With mBEEF, we obtain for Cu2TaMg (space group P4/mmm) a mean density of states in a window of roughly ±0.2 eV centred on E_F of 0.571 states/eV per atom and a ⟨v_F⟩ of 5.840 10⁵ m/s.
With LDA, we obtain for Ti2S2SeTe (space group P3m1) a mean density of states in a window of roughly ±0.2 eV centred on E_F of 0.385 states/eV per atom.